We ran r²SCAN on a (100) slab of Ca₆Ag₁₆N [#229] (a half-occupied layer of Ca₂Ag₄ termination above 4 Ag) and found that its workfunction is 3.4 eV.

When the (10-10) surface of ZrBe5 [P6/mmm] (ending in ZrBe over Be) is calculated with r²SCAN, the workfunction is 4.1 eV.

When a (0001) slab of Er₂Rh₃Si [#166] (a half-occupied layer of Si termination above Er) is calculated with r²SCAN, the workfunction is 3.1 eV.

When a (100) slab of Sr₂Bi₃ [#52] (a half-occupied layer of Bi termination above 2 Sr) is calculated with r²SCAN+rVV10, the workfunction is 3.0 eV.

When a (101) slab of ordered Fe₃Sn₀.₅Si₀.₅ [#123] (Fe termination above 2 Fe) is calculated with r²SCAN, the workfunction is 3.9 eV.

When a (001) slab of Y₅PTe₅ [#12] (Te termination above Y and Te) is calculated with r²SCAN+rVV10, the workfunction is 3.0 eV.

When the (010) surface of SrPtIn4 [Cmcm] (ending in 2 In over In) is calculated with r²SCAN, the workfunction is 4.1 eV.

When the (010) surface of Mo5Al22 [Fdd2] (ending in Al over Al and Mo) is calculated with r²SCAN, the workfunction is 4.2 eV.